Computed values

the gas-phase protolysis Pt(OH)F5 + H2O → Pt(OH)2F4 + HF by PW6B95-D3(BJ)//ωB97X-D3(BJ) (remark: the same calculation in ωB97M-V missed its lab check on transition metals' reaction enthalpies; strong spin-orbit coupling is left out) -> ΔH_rxn at 298 K -68.8 kJ mol⁻¹
amorphous Ga-Zn oxide (Ga:Zn = 1:2), O atom (bonded to 1 Ga and 3 Zn; 3.58 Å from the defect) at an O vacancy (charge +2; the missing O was bonded to 1 Ga and 3 Zn; nearest metals Ga at 2.1 Å, Zn at 2.4 Å, Zn at 2.4 Å, Zn at 2.6 Å and Zn at 3.3 Å) by LAK on r²SCAN geometries (remark: such values missed their lab check; a learned potential made the glass; includes a lasting rearrangement of the glass) -> ¹⁷O quadrupolar coupling constant C_Q 2.71 MHz